Simulation summary

1. CrRuO4 (I41md): r2SCAN+U D_calc 5.88 g/cm^3
2. Bi4Ni4Zr3 (I-42m): DFT-r2SCAN D_calc 9.48 g/cm^3, formation energy ΔE_cp relative to the most competing phases -69 meV/atom, cohesive energy per atom 4.50 eV per atom